Crystal, Space group, Method, Result
La3Pd4Al2, C2/m, DFT-r2SCAN, energy of formation -0.85 eV/atom
C20H16O2, P-1, r²SCAN+rVV10, electron mass (at 12° from [110]) 8.6 m_e; electron mass (at 17° from [1−10]) 19 m_e
La2Ni3CuP4, P-4m2, DFT-r2SCAN, elastic constant (C11) 218 GPa; elastic constant (C12) 86.2 GPa; elastic constant (C13) 91.6 GPa; elastic constant (C33) 209 GPa; elastic constant (C44) 94.8 GPa; elastic constant (C66) 55.5 GPa
CrNi4Cu, P4/mmm, DFT-r2SCAN, quadrupole coupling size (Cu) 1.71 MHz; highest NQR line (Cu) 0.858 MHz